Computed values

Task: estimate the r²SCAN result for orthorhombic AgMg5Y6 (Cmmm, #65).
Answer: bare conduction-electron plasma energy E_p 2.91 eV, lowest of the three principal unscreened plasma energies 2.78 eV, lowest plasmon energy 11.44 eV, −ε_1/ε_2 at 633 nm 0.17, solar absorptance at zero transmittance 44 % and luminous transmittance of a 10 nm thick film 30 %